Relaxed structures from a DFT study of O on C's site at the Si core of the basal 90° Shockley partial in SiC (P63mc)

They can include metastable forms and reference structures, such as a clean host or a free molecule. Learned potentials proposed many of the starting structures, and made any amorphous part.

The defect in the dipole's cell (C447OSi448, charge -2), relaxed in r2SCAN:
896
Lattice="19.5304 -20.1947 -1.4829 17.7455 20.1947 1.5496 0 0 12.3107" pbc="T T T"
C 7.013 -2.979 -0.086
Si 5.334 -2.253 -0.102
C 19.101 -17.97 -0.018
Si 20.896 -17.346 -0.024
C 20.982 -15.451 -0.003
C 15.684 -15.426 0.002
Si 17.455 -14.805 0.003
Si 22.773 -14.827 0
C 17.497 -12.908 0.019
C 22.814 -12.921 0.024
Si 15.732 -12.279 0.021
Si 21.04 -12.285 0.023
Si 26.388 -12.314 0.046
C 10.428 -10.418 0.025
C 15.736 -10.397 0.034
C 21.053 -10.389 0.038
Si 13.962 -9.783 0.035
Si 19.273 -9.758 0.04
Si 24.62 -9.746 0.047
C 8.649 -7.951 0.002
C 13.942 -7.901 0.049
Si 10.421 -7.359 0.035
C 31.819 -5.321 0.042
Si 6.936 -4.853 -0.035
Si 28.228 -4.628 0.049
C 33.742 -2.812 0.015
C 28.26 -2.721 0.03
Si 31.968 -2.147 0.013
C 26.4 -10.399 0.052
C 19.253 -7.861 0.054
C 24.619 -7.833 0.059
C 29.977 -7.834 0.057
Si 15.698 -7.259 0.056
Si 21.027 -7.224 0.059
Si 26.405 -7.181 0.065
C 10.414 -5.508 0.058
C 15.646 -5.375 0.076
C 20.974 -5.334 0.072
C 26.401 -5.268 0.085
Si 12.14 -4.82 0.079
Si 17.395 -4.725 0.077
Si 22.746 -4.681 0.078
C 12.084 -2.934 0.123
C 17.277 -2.833 0.093
C 22.628 -2.79 0.09
Si 15.483 -2.218 0.109
Si 20.803 -2.178 0.087
C 15.251 -0.333 0.134
C 20.575 -0.296 0.088
Si 18.773 0.326 0.098
Si 10.321 -2.408 0.151
Si 26.417 -2.21 0.246
Si 13.427 0.278 0.186
C 9.897 -0.575 0.447
O 26.714 -0.73 0.932
C 8.309 -0.559 1.098
C 4.439 -2.874 1.45
Si 7.892 -2.392 1.439
C 2.934 -0.317 1.422
C 29.563 -0.185 1.411
Si 4.758 0.293 1.37
C 4.938 2.184 1.434
Si 6.776 2.768 1.439
Si 18.235 -17.335 1.523
C 23.656 -15.471 1.534
C 18.326 -15.441 1.539
Si 14.828 -14.779 1.545
Si 20.105 -14.813 1.539
Si 7.768 -7.352 1.535
C 7.781 -5.494 1.519
Si 2.715 -2.212 1.457
Si 34.669 -2.183 1.549
Si 29.216 -2.055 1.55
C 34.881 -0.291 1.527
Si 36.679 0.333 1.524
Si 31.367 0.383 1.487
C 31.57 2.275 1.528
Si 33.344 2.875 1.535
Si 28.157 2.979 1.541
C 6.819 4.676 1.494
Si 10.431 10.436 1.546
Si 15.776 10.409 1.55
C 15.801 12.31 1.535
C 21.1 12.286 1.532
Si 17.584 12.934 1.53
Si 22.872 12.887 1.533
Si 12.244 12.974 1.536
C 17.647 14.826 1.513
C 22.91 14.765 1.511
Si 14.101 15.488 1.516
Si 19.436 15.454 1.505
C 19.558 17.35 1.476
Si 17.812 17.997 1.484
C 14.856 -12.893 1.558
C 20.15 -12.912 1.558
C 25.487 -12.946 1.577
Si 13.086 -12.281 1.559
Si 18.38 -12.283 1.56
Si 23.711 -12.294 1.568
C 13.087 -10.409 1.569
C 18.389 -10.393 1.575
C 23.725 -10.39 1.582
Si 11.312 -9.811 1.566
Si 16.613 -9.765 1.576
Si 21.941 -9.754 1.581
Si 27.292 -9.749 1.595
C 11.303 -7.946 1.574
C 16.59 -7.874 1.592
C 21.927 -7.854 1.595
C 27.3 -7.827 1.604
Si 13.055 -7.3 1.589
Si 18.355 -7.24 1.596
Si 23.705 -7.214 1.6
Si 29.088 -7.181 1.603
C 13.02 -5.425 1.613
C 18.298 -5.353 1.612
C 23.662 -5.327 1.612
C 29.11 -5.264 1.602
Si 9.544 -4.919 1.598
Si 14.754 -4.753 1.619
Si 20.059 -4.707 1.613
Si 25.444 -4.678 1.638
Si 30.932 -4.661 1.584
C 14.652 -2.859 1.647
C 19.936 -2.817 1.623
C 31.011 -2.762 1.567
Si 18.13 -2.199 1.63
Si 23.527 -2.143 1.61
C 17.916 -0.315 1.636
C 23.327 -0.253 1.566
Si 21.472 0.346 1.596
C 10.508 2.084 1.643
C 15.934 2.203 1.632
C 21.246 2.236 1.604
C 26.421 2.282 1.592
Si 12.302 2.769 1.638
Si 17.7 2.839 1.615
Si 22.978 2.898 1.602
C 12.235 4.671 1.596
C 17.611 4.729 1.592
C 22.913 4.781 1.59
C 28.167 4.845 1.553
Si 8.625 5.287 1.558
Si 14.019 5.331 1.592
Si 19.378 5.368 1.586
Si 24.665 5.429 1.583
Si 29.938 5.434 1.556
C 8.636 7.218 1.554
C 13.991 7.239 1.572
C 19.336 7.262 1.57
C 24.64 7.304 1.572
C 29.948 7.312 1.567
Si 12.204 7.864 1.566
Si 17.558 7.881 1.568
Si 22.868 7.895 1.569
Si 28.176 7.914 1.568
C 12.208 9.774 1.551
C 17.55 9.773 1.552
C 22.856 9.77 1.556
Si 21.089 10.399 1.55
Si 26.398 10.377 1.562
C 9.559 -3.088 1.662
C 25.354 -2.808 1.675
Si 12.869 -2.261 1.671
Si 16.107 0.309 1.661
C 12.575 -0.378 1.752
Si 10.705 0.185 1.885
Si 26.744 0.47 2.067
Si 7.491 0.207 2.747
C 5.621 -0.359 2.88
Si 6.936 -4.853 3.043
C 7.013 -2.979 2.991
Si 5.334 -2.253 2.976
C 32.219 -0.259 3.039
Si 2.071 0.322 2.971
Si 28.839 0.552 3.014
C 7.684 2.105 2.967
C 2.24 2.214 2.991
Si 4.052 2.827 2.982
Si 5.928 5.333 3.035
C 20.291 14.809 3.047
Si 22.071 15.423 3.041
Si 16.779 15.468 3.049
C 16.899 17.364 3.028
C 19.101 -17.969 3.059
Si 20.896 -17.346 3.053
C 20.982 -15.45 3.074
C 15.688 -15.424 3.081
Si 17.458 -14.804 3.081
Si 22.773 -14.827 3.078
C 17.499 -12.907 3.097
C 22.814 -12.921 3.102
Si 15.733 -12.278 3.099
Si 21.04 -12.286 3.101
Si 26.388 -12.314 3.124
C 10.428 -10.418 3.101
C 15.736 -10.396 3.112
C 21.052 -10.391 3.117
C 26.4 -10.399 3.131
Si 13.962 -9.783 3.112
Si 19.272 -9.758 3.118
Si 24.619 -9.747 3.126
C 8.649 -7.951 3.08
C 13.942 -7.901 3.126
C 19.252 -7.861 3.132
C 24.617 -7.835 3.138
C 29.978 -7.835 3.141
Si 10.422 -7.359 3.112
Si 15.698 -7.259 3.133
Si 21.025 -7.226 3.136
Si 26.404 -7.182 3.147
C 10.414 -5.508 3.135
C 20.972 -5.334 3.149
C 31.82 -5.321 3.123
Si 22.746 -4.682 3.15
Si 28.185 -4.574 3.133
C 33.741 -2.81 3.094
C 28.171 -2.609 3.118
Si 31.966 -2.145 3.094
C 20.595 -0.295 3.141
Si 34.018 0.348 3.059
C 34.199 2.239 3.072
C 23.848 2.262 3.141
C 29.016 2.409 3.08
Si 9.543 2.692 3.135
Si 20.356 2.851 3.143
Si 25.563 2.936 3.142
Si 30.762 2.944 3.081
C 9.526 4.625 3.115
C 14.932 4.71 3.135
C 20.27 4.742 3.126
C 25.545 4.811 3.112
C 30.812 4.82 3.093
Si 11.319 5.296 3.127
Si 16.708 5.354 3.128
Si 22.027 5.389 3.124
Si 27.299 5.449 3.1
C 11.31 7.218 3.107
C 16.669 7.253 3.11
C 21.99 7.276 3.11
C 27.292 7.319 3.103
Si 9.53 7.865 3.094
Si 14.884 7.873 3.108
Si 20.218 7.887 3.106
Si 25.519 7.908 3.107
C 9.538 9.784 3.085
C 14.882 9.772 3.092
C 20.206 9.772 3.091
C 25.511 9.773 3.101
Si 13.105 10.416 3.088
Si 18.438 10.406 3.088
Si 23.739 10.385 3.093
C 13.129 12.326 3.077
C 18.458 12.302 3.071
C 23.74 12.261 3.076
Si 14.92 12.947 3.072
Si 20.235 12.92 3.068
C 14.979 14.841 3.057
C 15.646 -5.375 3.154
C 26.389 -5.273 3.166
Si 12.141 -4.82 3.156
Si 17.396 -4.725 3.154
C 12.085 -2.934 3.201
C 17.278 -2.833 3.169
C 22.634 -2.784 3.152
Si 10.322 -2.408 3.229
Si 15.484 -2.218 3.186
Si 20.808 -2.178 3.156
Si 26.205 -2.086 3.22
C 15.252 -0.333 3.209
Si 18.782 0.325 3.16
Si 24.032 0.367 3.194
C 13.242 2.17 3.188
C 18.601 2.218 3.153
Si 15.017 2.818 3.167
Si 13.427 0.278 3.262
C 25.755 -0.255 3.387
C 9.897 -0.575 3.525
C 8.31 -0.559 4.176
Si 4.758 0.293 4.448
C 4.439 -2.874 4.527
Si 7.892 -2.391 4.517
Si 2.714 -2.212 4.535
C 2.933 -0.317 4.5
C 4.937 2.184 4.511
Si 6.776 2.768 4.516
C 18.009 19.893 4.541
Si 18.24 -17.334 4.602
C 23.656 -15.471 4.612
C 18.328 -15.44 4.617
Si 14.827 -14.781 4.623
Si 20.107 -14.812 4.617
C 14.856 -12.894 4.636
C 20.151 -12.912 4.637
Si 13.088 -12.278 4.637
Si 18.381 -12.283 4.639
Si 23.711 -12.294 4.647
C 13.088 -10.407 4.647
Si 11.312 -9.811 4.643
Si 7.768 -7.351 4.612
C 7.781 -5.494 4.596
C 31.004 -2.762 4.641
Si 34.67 -2.183 4.626
Si 29.204 -2.032 4.636
C 34.88 -0.29 4.599
C 29.636 -0.19 4.557
Si 36.678 0.334 4.598
Si 31.405 0.381 4.596
C 31.588 2.274 4.613
Si 33.353 2.877 4.617
Si 28.158 2.998 4.633
C 6.819 4.676 4.572
C 28.172 4.862 4.635
Si 8.625 5.287 4.636
Si 29.941 5.439 4.637
C 8.635 7.217 4.632
C 13.991 7.239 4.649
C 19.335 7.261 4.647
C 24.64 7.297 4.644
C 29.951 7.316 4.646
Si 12.204 7.864 4.644
Si 17.557 7.881 4.645
Si 22.869 7.894 4.644
Si 28.176 7.913 4.645
C 12.208 9.774 4.629
C 17.549 9.773 4.63
C 22.856 9.769 4.633
Si 10.431 10.436 4.626
Si 15.776 10.409 4.627
Si 21.089 10.398 4.627
Si 26.398 10.378 4.639
C 15.801 12.31 4.612
C 21.101 12.286 4.61
Si 17.584 12.934 4.607
Si 22.873 12.888 4.61
Si 12.244 12.975 4.615
C 17.647 14.826 4.59
C 22.91 14.765 4.588
Si 14.101 15.489 4.595
Si 19.436 15.454 4.582
C 19.557 17.351 4.554
Si 17.811 17.998 4.561
C 25.487 -12.946 4.656
C 18.389 -10.393 4.653
C 23.725 -10.389 4.661
Si 16.613 -9.765 4.655
Si 21.942 -9.752 4.659
Si 27.293 -9.746 4.674
C 11.303 -7.946 4.652
C 16.59 -7.874 4.67
C 21.928 -7.85 4.673
C 27.3 -7.824 4.683
Si 13.055 -7.3 4.667
Si 18.354 -7.24 4.674
Si 23.708 -7.206 4.677
Si 29.082 -7.167 4.676
C 13.021 -5.425 4.691
C 18.298 -5.352 4.69
C 23.663 -5.311 4.69
C 29.097 -5.239 4.672
Si 9.544 -4.919 4.676
Si 14.755 -4.752 4.697
Si 20.059 -4.707 4.69
Si 30.927 -4.656 4.659
Si 25.446 -4.647 4.711
C 9.559 -3.088 4.739
C 14.653 -2.859 4.724
C 19.939 -2.814 4.697
C 25.339 -2.764 4.748
Si 12.87 -2.261 4.749
Si 18.133 -2.197 4.705
Si 23.484 -2.145 4.711
C 17.921 -0.313 4.706
C 23.167 -0.277 4.714
Si 16.109 0.31 4.734
Si 21.401 0.339 4.703
C 10.508 2.084 4.721
C 15.934 2.203 4.708
C 21.236 2.234 4.685
C 26.418 2.38 4.686
Si 12.302 2.769 4.715
Si 17.699 2.838 4.691
Si 22.982 2.876 4.68
C 12.235 4.671 4.674
C 17.61 4.728 4.669
C 22.913 4.766 4.661
Si 14.019 5.331 4.67
Si 19.377 5.367 4.662
Si 24.666 5.418 4.654
C 12.576 -0.378 4.829
Si 26.615 0.505 4.908
Si 10.706 0.185 4.963
Si 7.491 0.207 5.825
C 5.62 -0.359 5.957
Si 2.07 0.322 6.048
C 7.684 2.105 6.045
C 19.104 -17.969 6.139
Si 20.897 -17.345 6.132
Si 6.936 -4.852 6.12
C 7.013 -2.979 6.069
Si 5.334 -2.253 6.054
C 32.258 -0.264 6.13
Si 34.037 0.347 6.143
Si 28.756 0.527 6.096
C 2.24 2.214 6.069
Si 4.052 2.827 6.059
Si 5.928 5.333 6.113
C 18.458 12.301 6.149
Si 14.921 12.946 6.149
Si 20.235 12.92 6.145
C 14.98 14.84 6.134
C 20.291 14.809 6.125
Si 22.071 15.423 6.119
Si 16.779 15.468 6.127
C 16.9 17.364 6.105
C 20.983 -15.45 6.153
C 15.69 -15.424 6.158
Si 17.458 -14.803 6.159
Si 22.773 -14.826 6.156
C 17.499 -12.907 6.175
C 22.814 -12.92 6.18
Si 15.734 -12.278 6.176
Si 21.04 -12.285 6.179
Si 26.388 -12.312 6.202
C 10.428 -10.415 6.178
C 15.736 -10.396 6.19
C 21.052 -10.389 6.195
C 26.399 -10.396 6.209
Si 13.962 -9.781 6.19
Si 19.272 -9.758 6.196
Si 24.62 -9.743 6.203
C 8.648 -7.951 6.157
C 13.943 -7.9 6.204
C 19.252 -7.861 6.211
C 24.617 -7.828 6.215
C 29.976 -7.828 6.214
Si 10.421 -7.359 6.19
Si 15.698 -7.258 6.212
Si 21.024 -7.225 6.214
Si 26.403 -7.17 6.223
C 10.414 -5.508 6.213
C 15.647 -5.374 6.232
C 20.969 -5.336 6.228
C 26.387 -5.257 6.241
C 31.818 -5.321 6.197
Si 12.141 -4.82 6.234
Si 17.397 -4.724 6.232
Si 22.741 -4.684 6.233
Si 28.182 -4.558 6.21
C 17.281 -2.832 6.247
C 22.615 -2.796 6.248
C 33.744 -2.814 6.17
C 28.172 -2.59 6.198
Si 20.794 -2.178 6.242
Si 31.971 -2.145 6.169
C 20.547 -0.299 6.241
Si 18.759 0.325 6.248
C 18.594 2.219 6.232
C 34.208 2.24 6.153
C 23.848 2.264 6.22
C 29.005 2.396 6.153
Si 9.543 2.692 6.213
Si 15.017 2.818 6.244
Si 20.349 2.855 6.221
Si 30.753 2.932 6.154
Si 25.562 2.962 6.218
C 9.526 4.625 6.193
C 14.932 4.71 6.213
C 20.268 4.744 6.203
C 25.537 4.834 6.197
C 30.811 4.815 6.172
Si 11.319 5.296 6.204
Si 16.707 5.354 6.205
Si 22.027 5.385 6.197
Si 27.296 5.459 6.177
C 11.31 7.218 6.185
C 16.669 7.253 6.187
C 21.991 7.274 6.184
C 27.29 7.327 6.182
Si 9.53 7.865 6.172
Si 14.884 7.873 6.185
Si 20.218 7.886 6.183
Si 25.517 7.909 6.182
C 9.537 9.784 6.163
C 14.882 9.772 6.169
C 20.206 9.771 6.169
C 25.51 9.774 6.177
Si 13.105 10.417 6.166
Si 18.438 10.406 6.165
Si 23.738 10.387 6.169
C 13.13 12.325 6.154
C 23.74 12.262 6.153
C 12.085 -2.934 6.279
Si 10.322 -2.408 6.306
Si 15.486 -2.218 6.263
Si 26.205 -2.047 6.279
C 15.254 -0.332 6.285
Si 13.428 0.278 6.339
Si 24.008 0.365 6.263
C 13.242 2.17 6.265
C 25.746 -0.226 6.376
C 9.898 -0.575 6.602
C 8.31 -0.559 7.254
Si 4.758 0.294 7.525
C 4.439 -2.874 7.605
Si 7.892 -2.392 7.594
Si 2.714 -2.212 7.612
C 2.932 -0.317 7.577
C 29.676 -0.193 7.613
C 4.937 2.184 7.589
Si 6.776 2.768 7.594
C 6.819 4.676 7.649
C 19.558 17.351 7.631
Si 17.812 17.998 7.638
C 18.007 19.893 7.618
Si 18.239 -17.334 7.681
C 23.656 -15.471 7.69
C 18.327 -15.441 7.695
Si 14.827 -14.78 7.699
Si 20.106 -14.812 7.696
C 14.856 -12.893 7.713
C 20.15 -12.911 7.715
C 25.487 -12.945 7.733
Si 13.088 -12.276 7.713
Si 18.38 -12.283 7.717
Si 23.711 -12.292 7.724
C 13.088 -10.406 7.725
C 18.389 -10.392 7.732
C 23.726 -10.387 7.739
Si 11.312 -9.81 7.721
Si 16.613 -9.765 7.733
Si 21.943 -9.75 7.737
C 11.303 -7.945 7.73
C 16.59 -7.874 7.748
Si 7.768 -7.351 7.69
Si 13.055 -7.3 7.745
C 7.781 -5.494 7.674
C 29.098 -5.235 7.746
Si 30.93 -4.656 7.734
C 31.012 -2.765 7.716
Si 34.673 -2.184 7.703
Si 29.219 -2.024 7.708
C 34.887 -0.291 7.685
Si 36.682 0.333 7.68
Si 31.419 0.381 7.666
C 31.591 2.275 7.688
Si 33.354 2.878 7.694
Si 28.155 3.01 7.695
C 17.609 4.729 7.747
C 22.909 4.772 7.736
C 28.173 4.873 7.711
Si 8.625 5.287 7.714
Si 14.019 5.331 7.747
Si 19.376 5.369 7.739
Si 24.658 5.437 7.729
Si 29.942 5.444 7.711
C 8.635 7.218 7.709
C 13.99 7.239 7.727
C 19.335 7.263 7.724
C 24.636 7.31 7.723
C 29.952 7.32 7.723
Si 12.203 7.865 7.721
Si 17.557 7.882 7.723
Si 22.866 7.9 7.72
Si 28.176 7.917 7.722
C 12.207 9.776 7.706
C 17.55 9.773 7.708
C 22.854 9.773 7.71
Si 10.43 10.44 7.701
Si 15.776 10.409 7.705
Si 21.088 10.4 7.705
Si 26.397 10.378 7.716
C 15.802 12.309 7.689
C 21.1 12.287 7.687
Si 17.585 12.934 7.685
Si 22.872 12.888 7.688
Si 12.244 12.976 7.691
C 17.648 14.826 7.667
C 22.91 14.766 7.666
Si 14.101 15.487 7.671
Si 19.436 15.454 7.659
Si 27.292 -9.742 7.752
C 21.93 -7.847 7.751
C 27.298 -7.815 7.761
Si 18.355 -7.239 7.752
Si 23.71 -7.2 7.756
Si 29.083 -7.164 7.751
C 13.021 -5.424 7.769
C 18.298 -5.352 7.769
C 23.668 -5.305 7.771
Si 9.544 -4.919 7.753
Si 14.755 -4.752 7.775
Si 20.06 -4.707 7.77
Si 25.45 -4.628 7.785
C 9.559 -3.088 7.817
C 14.653 -2.858 7.802
C 19.937 -2.816 7.784
C 25.347 -2.74 7.824
Si 12.87 -2.26 7.826
Si 18.13 -2.197 7.788
Si 23.487 -2.139 7.789
C 17.907 -0.313 7.793
C 23.159 -0.275 7.786
Si 16.102 0.31 7.816
Si 21.389 0.343 7.781
C 10.508 2.084 7.799
C 15.931 2.203 7.787
C 21.231 2.238 7.761
C 26.419 2.399 7.753
Si 12.302 2.769 7.793
Si 17.695 2.839 7.77
Si 22.976 2.882 7.751
C 12.235 4.671 7.752
C 12.577 -0.377 7.907
Si 26.67 0.526 7.879
Si 10.706 0.185 8.04
Si 7.491 0.207 8.902
C 5.62 -0.359 9.035
C 7.013 -2.979 9.147
Si 5.334 -2.253 9.131
Si 2.072 0.322 9.127
Si 28.793 0.53 9.096
C 7.684 2.105 9.123
C 2.241 2.214 9.148
Si 4.053 2.827 9.137
C 19.103 -17.969 9.217
Si 20.897 -17.346 9.209
C 20.983 -15.45 9.23
C 15.685 -15.426 9.236
Si 17.456 -14.805 9.237
Si 22.773 -14.826 9.233
C 8.648 -7.951 9.235
Si 6.936 -4.853 9.198
C 33.747 -2.814 9.247
Si 31.975 -2.146 9.243
C 32.252 -0.264 9.216
Si 34.035 0.346 9.226
C 34.205 2.239 9.232
C 29.006 2.402 9.219
Si 30.753 2.936 9.225
C 30.812 4.819 9.247
Si 5.928 5.333 9.19
Si 27.294 5.466 9.25
Si 9.529 7.866 9.248
C 9.536 9.786 9.239
C 14.883 9.772 9.247
C 20.205 9.773 9.247
Si 13.106 10.417 9.243
Si 18.437 10.407 9.243
Si 23.737 10.387 9.247
C 13.131 12.325 9.23
C 18.458 12.302 9.227
C 23.739 12.262 9.231
Si 14.921 12.946 9.226
Si 20.234 12.921 9.223
C 14.981 14.839 9.211
C 20.291 14.81 9.203
Si 22.071 15.423 9.197
Si 16.78 15.467 9.204
C 16.902 17.363 9.183
C 17.497 -12.908 9.253
C 22.814 -12.92 9.257
Si 15.732 -12.279 9.255
Si 21.04 -12.284 9.257
Si 26.388 -12.313 9.279
C 10.428 -10.415 9.257
C 15.736 -10.397 9.268
C 21.053 -10.387 9.273
C 26.399 -10.397 9.285
Si 13.962 -9.782 9.268
Si 19.273 -9.757 9.274
Si 24.621 -9.741 9.281
C 13.942 -7.901 9.282
C 19.254 -7.86 9.288
C 24.62 -7.824 9.293
C 29.979 -7.835 9.285
Si 10.421 -7.359 9.268
Si 15.698 -7.259 9.289
Si 21.028 -7.222 9.292
Si 26.403 -7.164 9.303
C 10.414 -5.508 9.291
C 15.646 -5.374 9.309
C 20.976 -5.331 9.307
C 31.822 -5.324 9.272
C 26.388 -5.239 9.321
Si 12.141 -4.82 9.311
Si 17.396 -4.724 9.311
Si 22.75 -4.675 9.315
Si 28.188 -4.562 9.284
C 17.278 -2.832 9.327
C 22.636 -2.785 9.338
C 28.179 -2.596 9.268
Si 15.484 -2.217 9.342
Si 20.801 -2.175 9.325
C 20.548 -0.296 9.323
Si 18.758 0.326 9.329
Si 24.01 0.373 9.306
C 13.242 2.171 9.344
C 18.593 2.22 9.31
C 23.843 2.275 9.29
Si 9.543 2.692 9.29
Si 15.017 2.818 9.323
Si 20.347 2.858 9.297
Si 25.551 2.984 9.269
C 9.526 4.626 9.27
C 14.932 4.711 9.291
C 20.267 4.747 9.28
C 25.532 4.852 9.267
Si 11.319 5.296 9.282
Si 16.708 5.355 9.284
Si 22.025 5.395 9.27
C 11.309 7.219 9.262
C 16.669 7.254 9.265
C 21.99 7.281 9.261
C 27.29 7.332 9.26
Si 14.884 7.873 9.263
Si 20.217 7.888 9.26
Si 25.516 7.911 9.262
C 25.509 9.776 9.256
C 12.085 -2.934 9.356
Si 10.322 -2.408 9.384
Si 26.229 -2.024 9.355
C 15.251 -0.332 9.367
C 25.779 -0.201 9.391
Si 13.427 0.278 9.419
C 9.898 -0.575 9.68
C 8.309 -0.559 10.331
Si 4.758 0.293 10.603
C 4.439 -2.874 10.683
Si 7.892 -2.391 10.672
Si 2.714 -2.212 10.69
C 2.933 -0.317 10.655
C 29.607 -0.201 10.673
Si 31.389 0.38 10.736
C 4.938 2.184 10.667
Si 6.776 2.768 10.672
C 6.819 4.676 10.727
C 17.647 14.825 10.745
C 22.91 14.765 10.744
Si 14.103 15.487 10.747
Si 19.436 15.454 10.738
C 19.558 17.351 10.709
Si 17.812 17.997 10.717
C 18.011 19.893 10.699
Si 18.236 -17.335 10.757
C 23.656 -15.471 10.768
C 18.326 -15.442 10.772
Si 14.822 -14.785 10.777
Si 20.106 -14.813 10.772
C 14.853 -12.897 10.791
C 20.15 -12.912 10.791
C 25.487 -12.945 10.81
Si 13.086 -12.279 10.792
Si 18.38 -12.283 10.794
Si 23.711 -12.293 10.801
C 13.087 -10.408 10.804
C 18.389 -10.393 10.809
C 23.726 -10.388 10.815
Si 11.312 -9.811 10.799
Si 16.613 -9.765 10.81
Si 21.945 -9.748 10.815
Si 27.292 -9.747 10.827
C 11.303 -7.946 10.808
C 16.59 -7.874 10.825
C 21.936 -7.842 10.828
C 27.301 -7.824 10.833
Si 7.768 -7.352 10.768
Si 13.055 -7.3 10.823
Si 18.355 -7.239 10.829
Si 23.718 -7.194 10.834
Si 29.089 -7.181 10.821
C 7.781 -5.494 10.752
C 13.02 -5.425 10.846
C 18.298 -5.352 10.846
C 29.111 -5.266 10.81
Si 9.544 -4.919 10.831
Si 20.06 -4.706 10.847
Si 30.934 -4.664 10.808
C 31.015 -2.768 10.788
Si 34.672 -2.183 10.781
Si 29.223 -2.061 10.774
C 23.173 -0.254 10.847
C 34.888 -0.292 10.765
Si 36.682 0.333 10.759
C 21.232 2.242 10.835
C 31.577 2.272 10.763
C 26.399 2.45 10.806
Si 17.698 2.839 10.849
Si 22.967 2.91 10.817
Si 33.347 2.875 10.77
Si 28.148 3.018 10.754
C 12.235 4.672 10.829
C 17.61 4.73 10.826
C 22.908 4.788 10.809
C 28.173 4.875 10.783
Si 8.625 5.287 10.791
Si 14.019 5.331 10.825
Si 19.377 5.369 10.818
Si 24.664 5.43 10.814
Si 29.941 5.445 10.785
C 8.635 7.218 10.787
C 13.991 7.239 10.805
C 19.336 7.263 10.803
C 24.64 7.306 10.806
C 29.952 7.32 10.8
Si 12.204 7.864 10.799
Si 17.558 7.882 10.801
Si 22.868 7.896 10.8
Si 28.177 7.917 10.8
C 12.208 9.774 10.784
C 17.55 9.773 10.785
C 22.855 9.771 10.788
Si 10.432 10.436 10.776
Si 15.776 10.409 10.783
Si 21.089 10.399 10.783
Si 26.397 10.378 10.795
C 15.801 12.31 10.767
C 21.1 12.287 10.765
Si 17.584 12.934 10.763
Si 22.872 12.888 10.766
Si 12.246 12.974 10.767
C 23.684 -5.288 10.851
Si 14.754 -4.752 10.853
Si 25.471 -4.608 10.878
C 9.559 -3.088 10.894
C 14.652 -2.859 10.88
C 19.936 -2.815 10.861
Si 12.869 -2.26 10.904
Si 18.129 -2.197 10.866
Si 23.507 -2.113 10.883
C 17.913 -0.313 10.876
Si 16.105 0.31 10.896
Si 21.404 0.349 10.854
C 10.508 2.084 10.876
C 15.933 2.203 10.866
Si 12.302 2.769 10.871
C 25.413 -2.662 10.957
C 12.575 -0.378 10.985
Si 26.411 0.599 11.012
Si 10.705 0.185 11.118
Si 7.491 0.207 11.98
C 5.621 -0.359 12.113
Si 28.726 0.533 12.119
Si 2.072 0.322 12.205
C 7.684 2.105 12.2
C 2.241 2.214 12.225
Si 4.053 2.827 12.215
C 32.235 -0.264 12.282
Si 34.026 0.346 12.298
Si 24.135 0.5 12.267
C 34.2 2.238 12.307
C 28.977 2.383 12.284
Si 30.74 2.927 12.3
C 9.526 4.626 12.348
C 30.802 4.809 12.323
Si 5.928 5.333 12.268
Si 27.3 5.459 12.332
C 11.31 7.219 12.34
C 16.669 7.254 12.343
C 21.991 7.277 12.342
C 27.294 7.326 12.339
Si 9.53 7.865 12.326
Si 14.884 7.873 12.341
Si 20.218 7.887 12.339
Si 25.519 7.91 12.342
C 9.538 9.785 12.316
C 14.882 9.772 12.324
C 20.206 9.772 12.325
C 25.511 9.775 12.335
Si 13.105 10.416 12.321
Si 18.438 10.406 12.321
Si 23.738 10.386 12.326
C 13.129 12.325 12.309
C 18.458 12.302 12.304
C 23.74 12.261 12.309
Si 14.921 12.946 12.304
Si 20.234 12.92 12.301
C 14.98 14.84 12.29
C 20.291 14.809 12.281
Si 22.071 15.423 12.275
Si 16.78 15.467 12.282
C 16.901 17.363 12.262
C 13.242 2.17 12.421
C 18.6 2.219 12.389
C 23.822 2.349 12.36
Si 9.543 2.692 12.368
Si 15.017 2.818 12.401
Si 20.355 2.857 12.376
Si 25.561 2.964 12.369
C 14.932 4.711 12.369
C 20.271 4.745 12.36
C 25.547 4.835 12.363
Si 11.319 5.296 12.36
Si 16.708 5.355 12.361
Si 22.028 5.39 12.355
C 18.011 19.892 13.777
